Simulation summary

mTASK predicts that KVCl6 (space group F-43m) (remark: doubtful: the differences between the cells may be largely numerical noise or rounding) has a calculated E_g of 1.6 eV.